Task: estimate the rev-vdW-DF2 result for the Si-terminated TaSi2(10-12) slab with Sc substituted at one Si site 4.2 Å below the surface (remark: this method missed its lab check on pure metals).
Answer: substitution energy (Sc taken from solid Sc, Si returned to solid Si) 1.25 eV

Q: What does r2SCAN+rVV10 on rescaled rev-vdW-DF2 geometries give for substitutional Br at the Ti site 4.6 Å below the Si/Ti-terminated C54-TiSi2(131) surface (a < b < c setting, Br relaxes off-site) (remark: the same calculation in rev-vdW-DF2 missed its lab check on pure metals; a host atom moved far off its site; metastable, as a structure with a displaced host atom lies lower)?
A: The substitution energy (Br taken from gaseous HBr minus ½ H2, Ti returned to solid Ti) is 5.80 eV.

Task: estimate the rev-vdW-DF2 result for Nb in place of one Pd atom in the top plane of the Pd(100) surface (remark: this method missed its lab check on pure metals).
Answer: substitution energy (Nb taken from solid Nb, Pd returned to solid Pd) -1.86 eV and segregation energy (from the like site 3.9 Å deep, negative if this site is favored) 1.01 eV

Task: estimate the r2SCAN+rVV10 on rescaled rev-vdW-DF2 geometries result for substitutional I at the Si site 3.4 Å below the Si/Ti-terminated TiSi(210) surface (axes b < c < a) (remark: the same calculation in rev-vdW-DF2 missed its lab check on pure metals).
Answer: substitution energy (I taken from gaseous HI minus ½ H2, Si returned to solid Si) 4.12 eV and segregation energy (from the like site 5.0 Å deep, negative if this site is favored) 0.04 eV

Q: What does BEEF-vdW on rescaled rev-vdW-DF2 geometries give for Rh in place of one Mo atom 1.2 Å below the Si-terminated hexagonal MoSi2(10-11) surface (remark: the same calculation in rev-vdW-DF2 missed its lab check on pure metals)?
A: The substitution energy (Rh taken from solid Rh, Mo returned to solid Mo) is -0.35 eV and the segregation energy (from the like site 4.6 Å deep, negative if this site is favored) is -0.74 eV.

Q: What does BEEF-vdW on rescaled rev-vdW-DF2 geometries give for tin replacing one ruthenium atom in the topmost atomic plane of the aluminum/ruthenium-terminated (110) surface of RuAl (remark: the same calculation in rev-vdW-DF2 missed its lab check on pure metals)?
A: The substitution energy (Sn taken from solid α-Sn, Ru returned to solid Ru) is -0.85 eV and the segregation energy (from the like site 4.2 Å deep, negative if this site is favored) is -2.33 eV.

Q: What does RPBE on rescaled rev-vdW-DF2 geometries give for substitutional Pt at the Ni site 5.0 Å below the Ni/Si-terminated NiSi(010) surface (c > a > b cell setting) (remark: the same calculation in rev-vdW-DF2 missed its lab check on pure metals)?
A: The substitution energy (Pt taken from solid Pt, Ni returned to ferromagnetic solid Ni) is -0.26 eV.

Q: What does r2SCAN+rVV10 on rescaled rev-vdW-DF2 geometries give for Pd in place of one Si atom 2.5 Å below the Si-terminated tetragonal WSi2(112) surface (remark: the same calculation in rev-vdW-DF2 missed its lab check on pure metals)?
A: The substitution energy (Pd taken from solid Pd, Si returned to solid Si) is 1.76 eV and the segregation energy (from the like site 4.4 Å deep, negative if this site is favored) is -0.44 eV.

Q: What does RPBE on rescaled rev-vdW-DF2 geometries give for the Si-terminated Mo3Si(110) slab with Rh substituted at one Si site 3.2 Å below the surface (remark: the same calculation in rev-vdW-DF2 missed its lab check on pure metals)?
A: The substitution energy (Rh taken from solid Rh, Si returned to solid Si) is 1.18 eV.

Task: estimate the rev-vdW-DF2 result for Sc in place of one Pt atom 2.3 Å below the Pt(111) surface (remark: this method missed its lab check on pure metals).
Answer: substitution energy (Sc taken from solid Sc, Pt returned to solid Pt) -4.66 eV and segregation energy (from the like site 4.6 Å deep, negative if this site is favored) -0.38 eV

Task: estimate the BEEF-vdW on rescaled rev-vdW-DF2 geometries result for rhodium incorporated substitutionally at one lattice site 3.4 Å into ferromagnetic nickel from its (100) surface (remark: the same calculation in rev-vdW-DF2 missed its lab check on pure metals).
Answer: substitution energy (Rh taken from solid Rh, Ni returned to ferromagnetic solid Ni) 0.11 eV and segregation energy (from the like site 5.2 Å deep, negative if this site is favored) 0.00 eV

Q: What does r2SCAN+rVV10 on rescaled rev-vdW-DF2 geometries give for substitutional Pd at a site 4.6 Å below the Ru(10-10) surface (remark: the same calculation in rev-vdW-DF2 missed its lab check on pure metals)?
A: The substitution energy (Pd taken from solid Pd, Ru returned to solid Ru) is 0.49 eV.